monoclinic Cu2InAlSe2S2 (space group C2, No. 5), at 300 K / r2SCAN meta-GGA / cubic anharmonic force as a percentage of the harmonic force at classical thermal displacements: 22 / four-phonon percentage of the total scattering rate of heat-carrying phonons: 14 / percentage of κ_lat carried by phonon coherences: 2